{"compound": "MnSeTe", "space_group": "P3m1", "method": "rVV10", "elastic constant C12 [GPa]": 24.50, "elastic constant C13 [GPa]": 28.92, "elastic constant C33 [GPa]": 38.87, "elastic constant C44 [GPa]": 11.75, "largest spin moment on one atom [μB]": 3.167, "Poisson's ratio (Hill average)": 0.323}
{"compound": "Pt₃ZrTeSe₇", "space_group": "P3m1", "method": "r2SCAN+D3(BJ)", "density of states within about 0.4 eV of the Fermi level [states/eV per atom]": 0.219}